Formula & Space group & System & Functional & Remark & Substitution energy [eV] \\
\hline
LaCuOSe (lanthanum copper oxyselenide) & No. 129 & P-on-Se substitution (P_Se), substitution level 1/8 & AM05 & doubtful: it includes the strain energy of another functional's geometry & 0.96 \\
Cd4 Mg1 Te6 Zn1 & No. 8 & Al-on-Cd substitution (Al_Cd) (site 4 of 4), substitution level 1/12 & r2SCAN meta-GGA & doubtful: it includes the strain energy of another functional's geometry & 1.18 \\
Ga3As2Sb & P3m1 & S substituting for Sb, 1 in 4 & revTPSS & doubtful: it includes the strain energy of another functional's geometry & -0.41 \\
Ag5Pb2O6 & P-31m & In substituting for Ag (3-fold site), 1 in 10 & DFT (PBEsol) & - & -1.48 \\
ordered AlAs0.75Sb0.25 & No. 25 & Te-on-Sb substitution (Te_Sb), substitution level 1/4 & DFT (PBE) & - & 0.50 \\
C1 N2 Zr3 & No. 139 & B-on-N substitution (B_N), substitution level 1/10 & WC & doubtful: it includes the strain energy of another functional's geometry & 3.07 \\
Al1 As2 In2 P1 & No. 156 & Pb-on-In substitution (Pb_In) (next to 1 As and 3 P), substitution level 1/8 & DFT (PBE) & - & 1.28 \\
Ag5 Au1 & No. 164 & Cd-on-Ag substitution (Cd_Ag) (site 2 of 3), substitution level 1/20 & DFT (PBE) & doubtful: it includes the strain energy of another functional's geometry & -0.29 \\
rutile magnesium fluoride & - & O-on-F substitution (O_F), substitution level 1/16 & DFT (PBEsol) & - & 4.06 \\
Si4 Ta1 Ti1 & No. 5 & Al-on-Si substitution (Al_Si) (site 4 of 4), substitution level 1/20 & PET-OMAD-S (machine-learned potential) & - & 0.04 \\
Ge1 Si1 W1 & No. 107 & Sb-on-Si substitution (Sb_Si), substitution level 1/9 & r2SCAN meta-GGA & doubtful: it includes the strain energy of another functional's geometry & 2.30 \\
NiAs-type MgTe & P63/mmc & Bi substituting for Te, 1 in 24 & PET-OMat-S (machine-learned potential) & - & 2.09 \\
fluorite calcium fluoride & - & O-on-F substitution (O_F), substitution level 1/32 & r2SCAN+rVV10 & - & 4.95 \\
CaF2-type nickel disilicide & - & As-on-Si substitution (As_Si), substitution level 1/16 & PET-MAD-S 1.6 (machine-learned potential) & - & 1.24 \\
C7 Sn1 & No. 215 & Al-on-Sn substitution (Al_Sn), substitution level 1/4 & PW91 & doubtful: it includes the strain energy of another functional's geometry & -4.25 \\
ordered WS1.5Te0.5 & No. 156 & P-on-S substitution (P_S) (site 3 of 3), substitution level 1/12 & PBE+D3(BJ) & - & 1.50 \\
Hf1 O4 Sn1 & No. 65 & Bi-on-Sn substitution (Bi_Sn), in-plane biaxial strain of +1.6%, (100)-oriented ({110} in the tetragonal setting), 1 of 4 sites doped & r2SCAN meta-GGA & doubtful: it includes the strain energy of another functional's geometry & 2.71 \\
ordered InP0.5Sb0.5 & No. 156 & Te-on-Sb substitution (Te_Sb), substitution level 1/9 & PET-OMat-S (machine-learned potential) & - & -0.56 \\
MoS2 (molybdenum disulphide) & - & Bi-on-Mo substitution (Bi_Mo) in a sheet, substitution level 1/12 & PET-OMat-S (machine-learned potential) & - & 5.34 \\
ordered Sn0.2Ge0.4Si0.4 & No. 8 & As-on-Si substitution (As_Si) (site 3 of 4), substitution level 1/12 & r2SCAN meta-GGA & doubtful & 0.15 \\
BN & Fmm2 & C substituting for N, under +0.75% of biaxial strain in the (010) plane, 1 in 12 & rev-vdW-DF2 & - & 4.27 \\
cubic Laves phase CaPt2 & - & Hf-on-Ca substitution (Hf_Ca), substitution level 1/8 & optB88-vdW & doubtful: it includes the strain energy of another functional's geometry & 1.41 \\
Co1 Ni1 Si4 & No. 166 & Pt-on-Ni substitution (Pt_Ni), substitution level 1/4 & DFT-LDA & doubtful: it includes the strain energy of another functional's geometry & 0.33 \\
Se4 Sn1 Ti1 & No. 10 & Bi-on-Se substitution (Bi_Se) (next to 1 Sn and 2 Ti), substitution level 1/16 & optB88-vdW & doubtful: it includes the strain energy of another functional's geometry & -0.01 \\
ordered Sn1.5Ge1.5N4 & No. 44 & Bi-on-Ge substitution (Bi_Ge) (4-fold site), substitution level 1/6 & PET-OMAD-S (machine-learned potential) & - & 1.94 \\
TaWS4 & P-6m2 & In substituting for Ta, 1 in 4 & PET-OMat-S (machine-learned potential) & doubtful: it includes the strain energy of another functional's geometry & 4.00 \\
demicheleite-(I) (bismuth sulfoiodide) & - & Cl-on-I substitution (Cl_I), substitution level 1/8 & r2SCAN+D4 & doubtful: it includes the strain energy of another functional's geometry & -0.49 \\
ordered GaAs0.875Sb0.125 & No. 8 & Pb-on-Ga substitution (Pb_Ga) (site 4 of 8), substitution level 1/24 & optB88-vdW & doubtful: it includes the strain energy of another functional's geometry & 1.34 \\
ordered Al1.5Ga0.5O3 & No. 146 & Si-on-Ga substitution (Si_Ga), substitution level 1/4 & PBEsol+D3(BJ) & doubtful: it includes the strain energy of another functional's geometry & 1.46 \\
WP (tungsten phosphide) & No. 109 & Se-on-P substitution (Se_P), substitution level 1/18 & DFT (PBE) & doubtful: it includes the strain energy of another functional's geometry & 2.13 \\
InGaSSe & - & Cd substituting for In in a sheet, 1 in 9 & BLYP+D3 & doubtful: it includes the strain energy of another functional's geometry & 0.66 \\
double perovskite Ba2ScNbO6 & - & La-on-Sc substitution (La_Sc), substitution level 1/4 & SevenNet-0 (machine-learned potential) & doubtful & 1.87 \\